First-principles data

* Sc4SnBiN2 in P-6m2, no. 187: BEEF-vdW density of states within about 0.4 eV of the Fermi level 0.456 states/eV per atom
* Pt2PdNi4 in R3m: optB88-vdW density of states within about 0.4 eV of the Fermi level 1.511 states/eV per atom, spin polarisation near the Fermi level -52.73 %, largest spin moment on one atom 0.804 μB
* ZrMnCu4 in F-43m, no. 216: r²SCAN density of states within about 0.4 eV of the Fermi level 0.640 states/eV per atom, spin polarisation near the Fermi level -32.44 %, shear modulus (Hill average) 66.10 GPa, Young's modulus (Hill average) 171.1 GPa, elastic constant C11 216.1 GPa, elastic constant C12 100.0 GPa
* Ta2Pd in Fmmm, no. 69, Mo at the Ta position (Mo(Ta)), 1-in-18 replacement: rev-vdW-DF2 density of states within about 0.4 eV of the Fermi level 0.734 states/eV per atom
* Hf2Ti4In2C in I4/mmm, no. 139: HSE06 density of states within about 0.4 eV of the Fermi level 0.621 states/eV per atom
* TiV2 in Fd-3m, no. 227: GGA-PBEsol density of states within about 0.4 eV of the Fermi level 2.153 states/eV per atom
* In5AlAs3Sb3 in Amm2, no. 38: HSE06 density of states within about 0.4 eV of the Fermi level 0.305 states/eV per atom
* TiNbSi in Ima2, no. 46: vdW-DF-cx density of states within about 0.4 eV of the Fermi level 0.655 states/eV per atom